[PBEsol on HSE06 geometries] InGaZnO4 (P2/m), Zn on In's site, Ga and Zn ordered in rows, charge +1, spin 1, on the In site with 6 O at a mean 2.19 Å, about Cs symmetry, nucleus: O with 2 Zn at 2.04 to 2.05 Å and 2 In at 2.16 to 2.22 Å, 2.61 Å from the atom with the most spin, mean of 2 alike: isotropic hyperfine interaction with the oxygen-17 nucleus = -6.53 MHz, ¹⁷O anisotropic hfi parameter (A∥ − a)/2 = -13.1 MHz, electric quadrupole interaction constant eQV_zz/h of O-17 = -2.63 MHz, N↑ − N↓ in the atom's Voronoi cell = 0.197 electrons
[r²SCAN on r²SCAN+rVV10 geometries] SiO₂ (amorphous, dried, strained and exposed Si, free OH: 1.4/nm²), C atom (bonded to 3 H and C) of intact adsorbed BuPO3H2, coverage 0.69 per nm² (remark: one small patch, and a learned potential made the glass; the surface is metastable, as it has a lower form; at best metastable, as a reacted form is lower): ground-state partial charge on C from Bader analysis = 0.01 e, Bader charge on C in the core-hole state, including the charge of the hole = -1.09 e, screening electrons gained by the adsorbate with the core hole (Bader count, which overstates charge transfer) = 0.04